At the r²SCAN level, a thin (001)-oriented layer of Au2Ag3Zn6 (film thickness ~10 Å, plane indexed on the ordered lattice) (remark: doubtful) shows an electronic density of states near the Fermi level (within about 0.2 eV) of 0.275 states/eV per atom.

According to r²SCAN+SOC, the (001) surface of Sc2TaNbGe2 in P-4m2 (14.7 Å film) has an electronic density of states near the Fermi level (within about 0.2 eV) of 0.830 states/eV per atom.

At the HISS level, the (10-11) surface of In6Al7 in R-3m (14.3 Å film) shows an electronic density of states near the Fermi level (within about 0.2 eV) of 0.397 states/eV per atom.

At the r²SCAN level, the (001) surface of Ti2Mo6Al in C2/m (slab thickness = 9.6 Å) shows an electronic density of states near the Fermi level (within about 0.2 eV) of 0.780 states/eV per atom.

At the r²SCAN level, CaRh2Ge2 in P4/nmm shows an electronic density of states near the Fermi level (within about 0.2 eV) of 0.419 states/eV per atom.

At the WC level, Mg4Au2Sn in R-3m shows an electronic density of states near the Fermi level (within about 0.2 eV) of 0.327 states/eV per atom.

According to r²SCAN, the (110) surface of Sc2RuSn in P4/mmm (slab thickness = 9.1 Å) (remark: doubtful) has an electronic density of states near the Fermi level (within about 0.2 eV) of 0.758 states/eV per atom.

At the r²SCAN level, a thin (101)-oriented layer of Sc2O (thickness: approx. 12 Å) shows an electronic density of states near the Fermi level (within about 0.2 eV) of 0.824 states/eV per atom.